Computed values

crystal  symmetry  functional  remark  highest zone-center phonon [cm-1]
In$_3$GaSb$_2$As$_2$  P$\bar{4}$m2, tetragonal  PBE+D3  without LO-TO splitting  233
SnSiO4  Cmmm  PET-MAD-S 1.6 (machine-learned potential)  without LO-TO splitting  853